| crystal | symmetry | system | theory | remark | smallest-magnitude principal value of the ¹⁹⁵Pt hyperfine tensor [MHz] | ¹⁹⁵Pt principal hyperfine coupling constant (second largest in magnitude) [MHz] | principal component of A(¹⁹⁵Pt) with the largest absolute value [MHz] | ¹⁹⁵Pt isotropic hyperfine constant from core spin polarization [MHz] |
|---|---|---|---|---|---|---|---|---|
| HfZrO4 | Pc | platinum substituting for hafnium, polar orthorhombic phase, Hf and Zr in alternate (001) planes, charge -3, spin 1/2, about C1 symmetry, nucleus: Pt with 3 O at 2.00 to 2.26 Å, 1 Zr at 2.77 Å and 1 Hf at 2.94 Å, part of the defect and with the most spin | HSE06 hybrid DFT | transition-metal guests' couplings missed their lab check; this charge is never the stable one; much of the isotropic part may be the PAW potential's error; the orbital term is left out, and may be large | 2883 | 3448 | 3606 | -1153 |